formula; symmetry; case; method; remark; result
InGaZnO4; P2/m; selenium substitutional on oxygen, Ga and Zn ordered in rows, charge +3, spin 1/2, on the O site with 1 Ga and 3 In at a mean 2.15 Å, about C1 symmetry, nucleus: O with 1 Se at 1.84 Å, 1 Ga at 1.93 Å and 1 Zn at 2.11 Å, 1.84 Å from the atom with the most spin; DD-PBE0 on HSE06 geometries; this charge is never the stable one; "¹⁷O isotropic hyperfine coupling constant -2.75 MHz; ¹⁷O anisotropic hfi parameter (A∥ − a)/2 -7.70 MHz; e²qQ/h for ¹⁷O -7.38 MHz; atomic spin population (Voronoi partitioning) 0.036 electrons"
unsupported (-101) nanosheet comprising 10 cationic layers of m-HfO2 (P21/c); -; without adsorbed species; r2SCAN+rVV10; not checked against measurements; "interlayer spacing between cation layers 1 and 2 (numbered from the surface, averaged over both faces) 1.788 Å; interlayer spacing between cation layers 2 and 3 (numbered from the surface, averaged over both faces) 1.952 Å; interlayer spacing between cation layers 3 and 4 (numbered from the surface, averaged over both faces) 1.986 Å; interlayer spacing between cation layers 4 and 5 (numbered from the surface, averaged over both faces) 1.957 Å; interlayer spacing between cation layers 5 and 6 (numbered from the surface, averaged over both faces) 1.964 Å"
adsorbate-free Ru(0001); -; Xe atom (bonded to Ru of the surface) of reacted XeF2 (split into Xe (on Ru) and 2 × F (on Ru)), 0.99 nm⁻² coverage; RPBE ΔSCF on r2SCAN+rVV10 geometries; "not checked against measurements; other products may be lower"; Xe 3d5/2 binding energy shift relative to Xe bonded to 2 F in gas-phase XeF2, with the work function of the adsorbate-free surface added -4.46 eV
InP; -; fluorine substitutional on phosphorus, charge state +2, off-center F, free-carrier scattering neglected, defect concentration 1×10²⁰ cm⁻³; HSE06 (partly with r2SCAN force constants) + T-matrix and Boltzmann transport; "the same calculation in r2SCAN missed its lab check on dopants that give free carriers; rough, as a distortion around the defect is nearly unstable"; lattice thermal conductivity κ_L at 300 K in the mass-only approximation for defect scattering 70.0 W m⁻¹ K⁻¹
wurtzite Al0.83Sc0.17N with La on 4.17% of the cation sites; -; stress-free, one quasi-random Al38Sc8La2N48 cell; r2SCAN+rVV10; -; "crystal density 3.567 g/cm³; effective polar phonon frequency for E ⊥ c 601 cm^-1; effective polar phonon frequency along the c axis 521 cm^-1"
gaseous SiCpCl3; -; name: trichloro(cyclopentadienyl)silane; ωB97M-V//ωB97X-D3(BJ); -; "Cl 3p character of the added electron's orbital in the geometry-optimised anion 35 %; Si 3p character of the added electron's orbital in the geometry-optimised anion 28 %; Si 3s character of the added electron's orbital in the geometry-optimised anion 26 %; C 2p character of the added electron's orbital in the geometry-optimised anion 4 %; excess-electron MO fraction outside the free atoms' occupied AO shells (optimized anion) 4 %; rms radius of the anion orbital holding the extra electron after geometry relaxation 2.1 Å"
Ti(NH)I4* + H* → Ti(NH)I3* + HI* on TiN(100) (N/Ti termination); -; -; optB88-vdW//rev-vdW-DF2; this method puts whole depositions too far uphill; reaction energy for separately adsorbed reactants and products 0.24 eV
bare Co(0001); -; "Ga atom (in CH3Ga; bonded to C, and to 3 Co of the surface) of reacted GaMe3 (split into CH3Ga (on Co) and 2 × CH3 (on Co)), coverage 1.19 per nm²"; r2SCAN ΔSCF on r2SCAN+rVV10 geometries; "its lab check passed, but had no case like this; its calibration, in a metal, may not carry over; other products may be lower"; E_B(Ga 2p3/2) (E_F = 0, calibrated to one experimental line) 1116.37 eV